DFT results

r2SCAN meta-GGA run on CrRh4Ir (#65) finished: V_zz at the Cr nucleus = 0.41 ×10²¹ V/m², quadrupole asymmetry parameter for chromium = 0.26, modulus of the chromium nuclear quadrupole coupling e²Qq/h = 1.48 MHz, position of the highest-frequency peak in the chromium NQR spectrum = 0.747 MHz
r2SCAN+rVV10 run on Cs4AsBr (#15) finished: effective hole mass along a direction tilted 10° from the c axis = 4.3 m_e, hole effective mass at 10° from the a* axis = 7.0 m_e, m*_h,b = 9.5 m_e
r2SCAN meta-GGA run on dicalcium uranate (#14) finished: B_0 = 100 GPa
r2SCAN+rVV10 run on C18H15N3O (P21) finished: C–H nearest-neighbor distance = 1.08 Å, NN C–C separation = 1.21 Å, NN N–N separation = 1.30 Å, C–N nearest-neighbor distance = 1.34 Å, C–O nearest-neighbor distance = 1.35 Å